NaLiCl2 in P4/mmm, -4.5% biaxial strain in the (001) plane, other dimensions held by PET-MAD-S 1.6 (machine-learned potential) -> elastic strain energy 23.27 meV/atom, avg. in-plane stress (+ = tension) -4.827 GPa
h-BN in P63/mmc, +1% uniaxial strain along [11-20] by GFN1-xTB (tight binding) -> elastic strain energy 2.172 meV/atom, applied uniaxial stress (σ > 0 for tension) 7.561 GPa
Pb2ZrHfO6 in R3m, no. 160, +1.6% strain applied along the [0001] axis by PET-OMAD-S (machine-learned potential) -> elastic strain energy 1.657 meV/atom, applied uniaxial stress (σ > 0 for tension) 2.320 GPa
Ti4NbN5 in C2/m, no. 12, +2.25% biaxial strain parallel to (100) by GFN1-xTB (tight binding) -> elastic strain energy 11.16 meV/atom, avg. in-plane stress (+ = tension) 8.706 GPa
HfZrS4, 2D sheet, -3% equibiaxial in-plane strain by PET-OMAD-S (machine-learned potential) -> elastic strain energy 19.62 meV/atom, avg. in-plane σ2D (tension > 0) -2.899 N/m
Ba2HgZnO4 in P4/mmm, no. 123, -2% biaxial strain parallel to (001) by MACE-MPA-0 (machine-learned potential) -> elastic strain energy 6.865 meV/atom, avg. in-plane stress (+ = tension) -2.947 GPa
BiSbS3, 2D sheet, uniaxial strain of +0.75% in the sheet plane, transverse to the shortest primitive vector by DFT (PBEsol) -> elastic strain energy 0.313 meV/atom, σ2D (uniaxial, tensile positive) 0.536 N/m
MgZn3O4 in I-42m, no. 121, -3% biaxial strain parallel to (100) by PET-OMat-S+D3(BJ) (machine-learned potential) -> elastic strain energy 7.440 meV/atom, avg. in-plane stress (+ = tension) -3.452 GPa